DFT results

CaMg$_2$Tl$_4$Al$_2$ in No. 12 was studied in PBEsol (remark: doubtful: the cell and its end members may not have kept one structure), where its energy of mixing ΔE$_{mix}$ (reference states: Ca$_3$Tl$_4$Al$_2$ and Mg$_3$Tl$_4$Al$_2$, both in space group C2/m) equals 4.981 meV/atom.